With HSE06, we obtain for the (001) surface of Ti6CO2 in Pnnm (13.3 Å film) a density of states within about 0.2 eV of the Fermi level of 0.422 states/eV per atom.
Calculations on a Zn-on-Ag substitution (3-fold site) in Ca₂RuAg₃O₆ in #12 (1 in 9) with MACE-MPA-0 (machine-learned potential) (remark: not the ground state) yield a substitution energy of -1.17 eV.
Calculations on a Ca-on-K substitution (14-fold site) in K₃Sb₂ in #15 (1 in 18) with r²SCAN (remark: doubtful: the average over energy may be far from the value at the Fermi level itself, and can even change the other way) yield a density of states within about 0.4 eV of the Fermi level of 0.610 states/eV per atom.
With r2SCAN+rVV10, we obtain for a sheet of SnGeSe2 in P21/c (2 layers) a hole mass (harmonic mean over directions) of 0.269 m_e.
With r²SCAN, we obtain for a Ga-on-Al substitution in Rb₆AlSb₃ in #11 (1 in 4) a lattice constant a of 10.71 Å, a lattice constant b of 6.260 Å, a lattice constant c of 12.43 Å, a mean distance from the doped site to its 3 nearest neighbours of 2.636 Å and a change in volume per atom of -0.087 %.
With TASK, we obtain for a neutral Sb vacancy in Sr2SbBr in R-3m (28-atom cell) (remark: doubtful) a theoretical widest gap near the Fermi level of 0.839 eV.
Calculations on the (010) surface of Ca3Mg2In3 in Immm (7.4 Å film) with HSE12s yield a theoretical band gap of 0.00 eV.
With r²SCAN, we obtain for a neutral Fe antisite on the Cl site (1-fold site) in iron tetrachloride in #65 (30-atom cell, Cl-rich) (remark: doubtful: it includes the strain energy of another functional's geometry) a formation energy of 1.40 eV.
With PBEsol, we obtain for the (11-20) surface of Hf2AsP in P63/mmc (9.2 Å film) a work function of 4.01 eV.
With HISS, we obtain for the neutral vanadium vacancy (site 3 of 5) in V₁₂Al₃Ge in #47 (32-atom cell) a density of states within about 0.4 eV of the Fermi level of 0.760 states/eV per atom.
Calculations on the neutral O interstitial in Na₂LiCoH₆ in #164 (60-atom cell, from the pure elements) with r2SCAN+rVV10 yield a formation energy of -2.79 eV.
With HSE06, we obtain for Ir3Pt in R-3m a theoretical band gap of 0.00 eV.
With PBEsol, we obtain for a (001)-cut slab of Co₂Ni (about 10 Å thick ({100} on the underlying cubic axes), with Rh for the outermost Co) a largest spin moment on one atom of 1.794 μB.
With r²SCAN, we obtain for the (001) surface plane of Y₂Hf₂N₃ in #12 (5.5 Å film) a work function of 3.67 eV.
Calculations on V substituting for Mo in Na3MoCl6 in P-31c (1 in 4) with HSE06 (remark: doubtful) yield a theoretical widest gap near the Fermi level of 2.009 eV.
Calculations on TaCo in #63 with PBEsol yield a formation energy of -0.21 eV per atom.
With MS0, we obtain for NaLi₂Sb in #225 (remark: doubtful: it includes the strain energy of another functional's geometry) a formation energy of -0.61 eV per atom.
With LDA, we obtain for Ta₃B₂ in #127 a density of states within about 0.4 eV of the Fermi level of 0.292 states/eV per atom.
With HSEsol, we obtain for the (11-20) surface plane of Ti₂VC in #194 (4.4 Å film) a density of states within about 0.2 eV of the Fermi level of 0.355 states/eV per atom.
Calculations on the neutral Al vacancy (site 1 of 5) in aluminum nitride in #160 (70-atom cell) with r²SCAN yield a net spin moment of the cell of 3 μB and a largest spin moment on one atom of 0.530 μB.
Calculations on Sn3GeSe4S4 in P1 with rev-vdW-DF2 yield a hole mass (harmonic mean over directions) of 0.464 m_e and an energy of mixing from GeSeS and SnSeS in the Pc structure of 0.307 meV/atom.
With HSE06, we obtain for CaNi₄Ge₆ in #121 a density of states within about 0.4 eV of the Fermi level of 0.320 states/eV per atom.
With rVV10, we obtain for MnAsSe4 in C2/m a volume of 22.8 Å³ per atom.
Calculations on the (010) surface plane of La₂C₂O in #15 (8.6 Å film) with LDA yield a work function of 2.52 eV.
With PBEsol, we obtain for La2Au4Zn2AlGa in C222 a volume of 20.5 Å³ per atom.
Calculations on a Zn-on-Ga substitution (site 1 of 5) in Ga₅AlP₃As₃ in #156 (1 in 15) with r2SCAN+rVV10+SOC yield a substitution energy of 0.78 eV.
With HSE06, we obtain for the (001) surface plane of Rh₂WO₆ in #136 (9.0 Å film) (remark: doubtful: this k-mesh is coarse for a metal) an ionization potential of 4.53 eV.
With SOGGA, we obtain for the (100) surface plane of Pd₆CuZn₂ in #69 (8.0 Å film) (remark: doubtful) a density of states within about 0.2 eV of the Fermi level of 0.706 states/eV per atom.
With PBEsol, we obtain for Zr₃C₂ in #166 a density of states within about 0.4 eV of the Fermi level of 0.531 states/eV per atom.
Calculations on L12 CrPt3 in Pm-3m with PBEsol+DMFT yield a largest lasting moment of a d shell in the paramagnet of 3.363 μB and a largest instantaneous moment of a d shell of 3.645 μB.
With HSE06, we obtain for the (101) surface plane of Ba₉In₄ in #87 (10.8 Å film) (remark: doubtful: it includes the strain energy of another functional's geometry) a surface energy of 0.31 J/m².
With r2SCAN+D3(BJ), we obtain for ordered Cd₀.₆Hg₀.₄S₀.₈Te₀.₂ in #44 a mean electron effective mass of 0.06 electron masses.